## trigonal CdZnS2 (P3m1), -3.6% strain along the [1-100] axis, no transverse cell relaxation
Stillinger-Weber (force field) results
elastic strain energy: 12.19 meV/atom
longitudinal stress in uniaxial tension (+) or compression (−): -4.750 GPa

## hexagonal CuCd4As3 (P-6m2)
MACE-MPA-0 (machine-learned potential) results
remark: doubtful: it relaxed to a cell whose proportions differ from the given one's by over 8%
formation energy: 0.12 eV atom⁻¹